Crystal, Symmetry, Theory, Remark, Formation enthalpy [eV per atom]
NbCrC, #156, DFT-LDA, -, -0.26
Co2Ni3Si10, #139, r2SCAN+rVV10, -, -0.42
SnZn2SeTe2, #156, PET-OMat-S (machine-learned potential), doubtful: it includes the strain energy of another functional's geometry, -0.26
InB5N6, #187, rVV10, -, 0.44